PBE predicts that LuCsS2O8 (space group C2/m) has a smallest first-neighbour distance of cesium of 3.307 Å and a largest Cs–ligand distance in the first coordination shell of 3.623 Å.
PBEsol gives Cs3Bi2Br9 (space group P-3m1) (+1.5% uniaxial strain along [1-100]) (remark: doubtful) a smallest first-neighbour distance of cesium of 3.883 Å and a largest Cs–ligand distance in the first coordination shell of 4.071 Å.